DFT results

According to r²SCAN+rVV10+SOC, substitutional Cd on the W site in freestanding 2H-WSe2 monolayer (remark: such values missed their lab check) has a (2-/1-) charge transition level above the VBM of 1.71 eV, a (2-/1-) charge transition level below the CBM of -0.30 eV and a CTL (-1/-2) w.r.t. vacuum of -3.38 eV.